First-principles data

When Ti-doped 4H-SiC (P6₃mc, 1.56% of C sites substituted, 7.6×10²⁰ cm⁻³) (periodic neutral impurity centers of C_1h symmetry, pseudo-cubic site with a first shell of 4 Si, pristine r2SCAN lattice vectors, non-SOC calculation) is calculated with HSE06 on r²SCAN geometries (remark: not checked against measurements), the calculated mean energy of the lowest impurity band in the gap above the valence band edge is 1.11 eV, the calculated bottom of the lowest dopant-induced band in the gap, with respect to the VBM is 1.02 eV, the calculated top of the lowest impurity band in the gap above the valence band edge is 1.26 eV, the fractional occupation of the lowest impurity band within the gap is 100 %, the share on Ti of the lowest impurity band in the gap is 45 % and the projection onto Ti's neighbours of the lowest-lying in-gap impurity band is 23 %.